With r2SCAN+D3(BJ)-ATM, we obtain for a nanosheet of BiSbTe$_{2}$Se (remark: doubtful) an electron affinity of 4.69 eV.